Calculated properties

Formula	Space group	System	Theory	Remark	Result
FrRbCu2Te2	C2/m	-	r²SCAN	-	volume 32.9 Å^3/atom
Se₃Ta₂	P2₁/m	+2.4% biaxial strain parallel to (100)	r²SCAN	-	lowest zone-centre optic mode frequency (negative when imaginary) 61.57 cm⁻¹
In₃Ru₂Sc₃	P6̄2m	-	r²SCAN	-	phonon resistivity ρph perpendicular to c at T = 300 K 42.64 micro-ohm cm; 300 K lattice-scattering resistivity along c 50.61 micro-ohm cm; electron-phonon coupling constant λ 0.656; electron MFP at 300 K 3.980 nm
F₆InTa	Fm3̄m	-	r²SCAN	-	ΔHf -3.10 eV/atom
Hg2SeS	Cmmm	-	PET-OMat-S (machine-learned potential)	-	ΔHf -0.14 eV/atom
Al₂Mo	P2/m	in the TiAl₂ lattice	MS2	-	density of states within about 0.2 eV of the Fermi energy 0.731 states/eV per atom
PbWF6	P312	-	SCAN+rVV10	-	ΔHf -2.35 eV/atom
Sn3SSe5	R3	-	DFT-LDA	-	volume 24.2 Å^3/atom
BaSrCa2Sb2	I4mm	-	r2SCAN+SOC	-	volume 36.3 Å^3/atom
AuPt₂	Fd3̄m	-	r2SCAN-L	doubtful	density of states within about 0.2 eV of the Fermi energy 0.484 states/eV per atom
ordered In₀.₅AlGa₀.₅O₃	Cm	-	GW (G₀W₀@HSE06)	-	calculated electronic band gap 5.61 eV
CaGe₂IrRu	I4̄m2	in the CaCoRuGe₂ lattice	HISS	-	lowest zone-centre optic mode frequency (negative when imaginary) 145.9 cm⁻¹